DFT results

At the HSE level, BCoNY in P4/nmm shows a bulk modulus of 212 GPa.
At the GFN1-xTB (tight binding) level, Ga5P4Sb in Imm2 shows a bulk modulus of 66 GPa.
At the PET-OMat-S (machine-learned potential) level, Ba2CaSe3 in P-3m1 shows a bulk modulus of 39 GPa.
According to GGA-PBEsol, HfMoTi2N4 in Pmmm has a bulk modulus of 300 GPa.
At the GGA-PBEsol level, HSbSr in R3m shows a bulk modulus of 30 GPa.
According to rigid-ion Morse (force field), ordered Sr0.75Ca0.25O in P-43m has a bulk modulus of 54 GPa.
At the MACE-MPA-0 (machine-learned potential) level, Ge3Pb2C3 in Fmm2 shows a bulk modulus of 83 GPa.
At the PET-OMAD-S (machine-learned potential) level, ordered Mg0.5Cd0.5O in Pmmn shows a bulk modulus of 142 GPa.
At the EAM (force field) level, MgZrCu4 in F-43m shows a bulk modulus of 109 GPa.
At the HSE level, AsLiSr in P6_3/mmc shows a bulk modulus of 43 GPa.
According to PET-OMat-S (machine-learned potential), CaCu3Ge in P4mm has a bulk modulus of 75 GPa.
At the MACE-MPA-0 (machine-learned potential) level, Ca2CuPd3 in R-3m shows a bulk modulus of 78 GPa.
At the HSE level, HgSnZn2Te4 in C2/m shows a bulk modulus of 53 GPa.
According to PET-OMAD-S (machine-learned potential), AsIn4N2P in P-42m has a bulk modulus of 84 GPa.
According to Stillinger-Weber (force field), Cd2Hg4S5Se in Cm has a bulk modulus of 64 GPa.
At the LDA+SOC level, ordered Sc0.5In0.25Al0.25N in P3m1 shows a bulk modulus of 161 GPa.